Pnma LaYO3(100) on Pnma SnS(100) by r²SCAN+rVV10 with HSE06 band edges => E<sub>v</sub>(film) - E<sub>v</sub>(substrate) -2.59 eV, E<sub>c</sub>(film) - E<sub>c</sub>(substrate) 2.53 eV
BaCu<sub>2</sub>O<sub>2</sub> (100) [I4<sub>1</sub>/amd]/GaN (11-20) [P6<sub>3</sub>mc] by r²SCAN+rVV10 => interface separation energy 1.70 J m⁻², shortest film–substrate distance 1.89 Å, interface dipole barrier -2.37 eV
AgAlSe<sub>2</sub> (110) [I-42d]/AlAs (110) [F-43m] by r²SCAN+rVV10 => interface separation work (W<sub>sep</sub>) 0.69 J m⁻², shortest cross-interface distance d<sub>min</sub> 2.39 Å, interface dipole potential step 0.10 eV
ZrNi–ZnO (0001) interface by r²SCAN with HSE06 band edges (remark: this method failed its lab check) => n-SBH -0.73 eV, p-SBH 3.23 eV
ErAs–ZnTe (001) interface by r²SCAN with HSE06 band edges (remark: this method failed a lab check: a barrier's change between two contacts on one III–V crystal; this method failed a lab check: a barrier's change between two nitrides or other such compounds on Si or Ge; 4f levels left out) => n-SBH 0.85 eV, p-SBH 1.11 eV
ScGa<sub>2</sub>–AlN (10-10) interface by r²SCAN with HSE06 band edges (remark: this method failed its lab check) => n-SBH 2.04 eV, p-SBH 3.57 eV
GaP (110) [F-43m] on a ZnGeP<sub>2</sub> (110) [I-42d] substrate by r²SCAN+rVV10 with HSE06 band edges (remark: not checked against measurements) => E<sub>v</sub>(film) - E<sub>v</sub>(substrate) -0.09 eV, E<sub>c</sub>(film) - E<sub>c</sub>(substrate) 0.25 eV
Cu (111)/Ca-terminated orthorhombic perovskite-structured CaTiO<sub>3</sub> (010) stack by r²SCAN+rVV10 with HSE06 band edges => n-SBH 1.19 eV
F-43m GaP(100) on Pa-3 SrN2O6(100) by r²SCAN+rVV10 => interface separation energy 0.32 J m⁻², shortest film–substrate distance 2.24 Å, interface dipole barrier -0.18 eV
amorphous Ga0.9Be0.1O1.05N0.26 on GaN by r²SCAN with hybrid band edges (remark: a learned potential made the glass) => valence band offset (barrier for holes) 0.338 eV
In2Se3-tet on PtSeTe by HSE06 with r²SCAN's spin-orbit shift => calculated band gap of the bottom layer 1.131 eV, calculated band gap of the top layer 1.504 eV
TaSi<sub>2</sub>–Ge (110) interface by r²SCAN with HSE06 band edges => n-SBH 0.68 eV, p-SBH -0.03 eV